Calculated properties

ScTi7In2C4P2 (P3m1, no. 156) (middle dopant pair) was studied in r²SCAN+SOC, where its DOS within ~0.4 eV of EF equals 0.467 states/eV per atom. Within PBEsol, Al incorporated on the Sn sublattice in TiSnS4 (Pnc2, no. 30) (sublattice concentration 1/4) is found to have a DOS within ~0.4 eV of EF of 0.359 states/eV per atom. A neutral As-site vacancy in In2AlPAs2 (P-3m1, no. 164) (24 atoms per supercell) was studied in r2SCAN, where its DOS within ~0.4 eV of EF equals 0.288 states/eV per atom. Within HSEsol, a neutral Mo-site vacancy in Mo3Ni (Pm-3n, no. 223) (32 atoms per supercell) is found to have a DOS within ~0.4 eV of EF of 0.762 states/eV per atom. A neutral Ag-site vacancy (site 6 of 7) in Pt5Ag7 (Pm, no. 6) (36 atoms per supercell) was studied in r2SCAN, where its DOS within ~0.4 eV of EF equals 0.470 states/eV per atom. Within r2SCAN, a neutral Ca-site vacancy in Ca2AgCu4As3 (P-4m2, no. 115) (30 atoms per supercell) is found to have a DOS within ~0.4 eV of EF of 0.278 states/eV per atom. Within PBEsol, La substituting for Ca in CaCuO2 (P4/mmm) (1 in 8) is found to have a DOS within ~0.4 eV of EF of 0.163 states/eV per atom. Within HSE06, Nb12Al13Co (P1, no. 1) (middle dopant pair) is found to have a DOS within ~0.4 eV of EF of 0.410 states/eV per atom. Within r2SCAN, Nb4InGaB2 (P-6m2, no. 187) is found to have a DOS within ~0.4 eV of EF of 0.313 states/eV per atom. La10Sn4O3 (I4/mmm, no. 139) was studied in LDA, where its DOS within ~0.4 eV of EF equals 0.819 states/eV per atom. Pt12PdIn3 (P4/mmm, no. 123) was studied in r2SCAN, where its DOS within ~0.4 eV of EF equals 0.789 states/eV per atom. Sn6Ge14As (Cm, no. 8) (middle dopant pair) was studied in HSE06, where its DOS within ~0.4 eV of EF equals 0.170 states/eV per atom. Zn incorporated on the Ta sublattice in D022 tantalum trialuminide (sublattice concentration 1/9) was studied in r2SCAN, where its DOS within ~0.4 eV of EF equals 0.215 states/eV per atom. Within AM05, Mn3Fe3Co2Ni4 (P4mm) is found to have a DOS within ~0.4 eV of EF of 1.251 states/eV per atom, a DOS spin polarization near EF of 10.61 % and a maximum spin magnetic moment on a single atom of 2.484 μB. A neutral Zn-on-Ag antisite defect (site 1 of 5) in Ag12Zn3Ga (P4/mmm, no. 123) (32 atoms per supercell) was studied in r²SCAN+SOC, where its DOS within ~0.4 eV of EF equals 0.296 states/eV per atom. Within HSE06, a neutral Pd-on-Ag antisite defect (next to 4 Ag and 8 Pd) in Pd6Ag5Sn (P2/m, no. 10) (24 atoms per supercell) is found to have a DOS within ~0.4 eV of EF of 0.237 states/eV per atom. Within HSE06, W substituting for Ti in TiMo2Si2C5 (R3m) (1 in 4) is found to have a DOS within ~0.4 eV of EF of 0.258 states/eV per atom. Within r2SCAN, Ag incorporated on the Cu sublattice (4-fold site) in Ca2MgCu3As4 (C222, no. 21) (sublattice concentration 1/9) is found to have a DOS within ~0.4 eV of EF of 0.122 states/eV per atom. Within PBEsol, In3Bi3Se8 (R-3m, no. 166) is found to have a DOS within ~0.4 eV of EF of 0.239 states/eV per atom. Nb substituting for Ta in TaB (Cmcm) (25% Nb) was studied in OFR2, where its DOS within ~0.4 eV of EF equals 0.222 states/eV per atom. MgZr3Pt2PdAl2 (Cm, no. 8) was studied in r2SCAN, where its DOS within ~0.4 eV of EF equals 0.523 states/eV per atom. Se substituting for B (site 1 of 2) in β-MoB2 (R-3m) (1 in 16) was studied in r2SCAN, where its DOS within ~0.4 eV of EF equals 0.252 states/eV per atom. Within HSE06, As substituting for Si in CaRhSi (P4/nmm) (1 in 8) is found to have a DOS within ~0.4 eV of EF of 0.353 states/eV per atom. Y3TiGa12 (P4/mmm, no. 123) was studied in HISS, where its DOS within ~0.4 eV of EF equals 0.342 states/eV per atom. Ti incorporated on the Zr sublattice in dizirconium silicide (I4/mcm, no. 140) (sublattice concentration 1/16) was studied in HSE06, where its DOS within ~0.4 eV of EF equals 0.391 states/eV per atom. Within r²SCAN+rVV10, a neutral N vacancy in Hf3MnN (Cmcm) (30-atom cell) is found to have a DOS within ~0.4 eV of EF of 0.754 states/eV per atom. Y2SbO2 (Fmmm, no. 69) was studied in PBEsol (remark: doubtful: it relaxed to a cell whose proportions differ from the given one's by over 8%), where its DOS within ~0.4 eV of EF equals 0.149 states/eV per atom. Ca2Ni3GaSi4 (C222, no. 21) was studied in HSE06, where its DOS within ~0.4 eV of EF equals 0.301 states/eV per atom. Within r²SCAN+D3(BJ), Ti4S6TeSe (Cm, no. 8) is found to have a DOS within ~0.4 eV of EF of 0.258 states/eV per atom and a mixing energy relative to Ti2S3Se and Ti2S3Te in the Pm structure of 3.425 meV per atom. La incorporated on the Y sublattice in CaYPd5Si2 (P4/mmm, no. 123) (sublattice concentration 1/4) was studied in rev-vdW-DF2, where its DOS within ~0.4 eV of EF equals 0.486 states/eV per atom. La3Al2 (P4/mbm, no. 127) was studied in r2SCAN, where its DOS within ~0.4 eV of EF equals 1.123 states/eV per atom. A neutral Al-on-Hf antisite defect (site 4 of 5) in Hf12ZrAl3 (P4/mmm, no. 123) (32 atoms per supercell) was studied in r2SCAN, where its DOS within ~0.4 eV of EF equals 0.905 states/eV per atom.